At the r2SCAN+rVV10 level, C12H9ClN2S [P-1] shows an effective hole mass at 26 degrees from the direction perpendicular to the a–c plane of 4.4 m_0 and a hole effective mass at 6° from [1−11] of 6.9 m_0.
At the r²SCAN level, RbLiSiH6 [P312] shows an in-plane (ab) hole effective mass of 2.0 m_0 and a hole mass parallel to the c-axis of 1.3 m_0.